Task: estimate the HISS result for Ge₃Si₆Sn (#160).
Answer: theoretical minimum direct band gap 1.112 eV